Simulation summary

RPBE on r²SCAN geometries gives vacancy-mediated migration of zirconium in Ti₅Si₃ [No. 193] (substitutional on the Ti site, paired with V_Ti) (remark: the same calculation in r2SCAN missed its lab check; a structure wasn't relaxed in its final electronic state) a diffusion activation energy at constant vacancy concentration of 2.73 eV.

optB86b-vdW on r²SCAN geometries gives vacancy-mediated migration of cobalt in HfC [No. 225] (substitutional on the Hf site, paired with V_Hf) (remark: the same calculation in r2SCAN missed its lab check; a lower path may be missing) a diffusion activation energy at constant vacancy concentration of 2.53 eV.

PBEsol on r²SCAN geometries gives vacancy-mediated migration of cadmium in RuSi [No. 221] (substitutional on the Si site, paired with V_Si) (remark: the same calculation in r2SCAN missed its lab check; may not be converged with the cell's size) a diffusion activation energy at constant vacancy concentration of 2.37 eV.

optB86b-vdW on r²SCAN geometries predicts that vacancy-mediated migration of tungsten in MoP [No. 187] (substitutional on the Mo site, paired with V_Mo) (remark: the same calculation in r2SCAN missed its lab check; a structure wasn't relaxed in its final electronic state) has a diffusion activation energy at constant vacancy concentration of 4.21 eV.

optB86b-vdW on r²SCAN geometries gives vacancy-mediated migration of rhodium in NiSi [No. 62] (at a Ni lattice site with a paired Ni vacancy, cell axes ordered b < a < c) (remark: the same calculation in r2SCAN missed its lab check) a diffusion activation energy at constant vacancy concentration of 2.43 eV.

RPBE on r²SCAN geometries gives Pd migration by the vacancy mechanism in IrAl [Pm-3m] (on Ir's site, paired with a vacancy of Ir) (remark: the same calculation in r2SCAN missed its lab check; an upper bound) a diffusion activation energy at constant vacancy concentration of 4.32 eV.

DFT-r2SCAN gives vacancy-mediated migration of calcium in Al₂Pt [No. 225] (substitutional on the Al site, paired with V_Al) (remark: this method missed its lab check) a diffusion activation energy at constant vacancy concentration of 0.37 eV.